We ran DFT-PBEsol on Sr2AsBr [R-3m, rhombohedral] and found that its ρ is 4.274 g/cm3, its mean nearest-neighbour (NN) spacing is 3.111 Å, its cell length a is 4.502 Å, its c-axis length is 21.91 Å and its average As-site bond length (6 nearest neighbors) is 3.038 Å.

As measured, unstrained ZrN (Fm-3m) has a density of 7.29 g/cm³. When rock-salt ZrN (-3% biaxial strain in the (001) plane) is calculated with DFT-PBEsol, the ρ is 7.781 g/cm3, the mean nearest-neighbour (NN) spacing is 2.208 Å, the minimum first-shell distance around Zr is 2.208 Å, the longest center-to-vertex distance in the Zr coordination polyhedron is 2.303 Å and the strain component in the direction normal to (001) is 1.188 %.